Calculated properties

Calculations on monoclinic NiSrNa2F6 (Pc, #7) (element: Na) with r²SCAN yield a calculated electronic band gap of the fully Na-deintercalated structure of 2.38 eV.
Calculations on rhombohedral MnNaAsO4 (R-3, #148) (element: Na) with r2SCAN+U yield a calculated electronic band gap of the fully Na-deintercalated structure of 1.22 eV.
Calculations on triclinic Ni4MgSr3Na8F24 (P1, #1) (element: Na) with r2SCAN+U yield a calculated electronic band gap of the fully Na-deintercalated structure of 1.51 eV.